Q: What does PET-MAD-S 1.6 (machine-learned potential) give for a neutral Ni monovacancy (VNi) in Mo₇Ni in Im-3m (supercell of 32 atoms, under molybdenum-rich conditions)?
A: The defect formation enthalpy ΔH_f is 2.76 eV.

Task: estimate the DFT-HSE06 result for Sb substituting for Te in Cu2CdSiS2Te2 in Fmm2 (1 in 8).
Answer: substitution energy E_sub 1.32 eV

Q: What does rVV10 give for Sn2ZnO3 in Pmn21?
A: The electron effective mass m* is 0.39 m0.

Q: What does r2SCAN+D3(BJ)-ATM give for a neutral Zn monovacancy (VZn) in Mg₃Cu₂Zn₂P₄ in P-3m1 (supercell size: 33 atoms, reference: pure elements)?
A: The defect formation enthalpy ΔH_f is 0.77 eV.

Q: What does DFT-r2SCAN give for Ag on the Na site (AgNa) in RbNaS in P4/nmm (1 of 8 replaced)?
A: The substitution energy E_sub is 1.60 eV.

Task: estimate the DFT-HSE06 result for Mg₇CuSi₄ in Cm (mid pair) (remark: doubtful: it includes the strain energy of another functional's geometry).
Answer: defect pairing energy (negative when pairing is favourable) 0.619 eV

Task: estimate the DFT-PBEsol result for YbCu₂ in P6₃/mmc (remark: doubtful: the average over energy may be far from the value at the Fermi level itself, and can even change the other way).
Answer: density of states N(E) averaged over approximately E_F ± 0.4 eV 2.772 states/eV per atom

Task: estimate the HSE12 result for CsK₂Cl₃ (010) in Immm (9.8 Å slab).
Answer: calculated E_g (direct) 6.342 eV